First-principles data

DFT-PBEsol predicts that the (110) surface of HfPtNiIn (F-43m) (6.8 Å film) has a density of states within about 0.2 eV of the Fermi level of 0.568 states/eV per atom.

DFT (LDA) gives the (11-20) Au1 Ba2 Cu1 surface (#160) (11.4 Å film) a density of states within about 0.2 eV of the Fermi level of 0.691 states/eV per atom.